{"compound": "Ag1 Cu8", "space_group": "I4/mmm", "method": "PET-OMat-S (machine-learned potential)", "mean atomic volume [Å3/atom]": 12}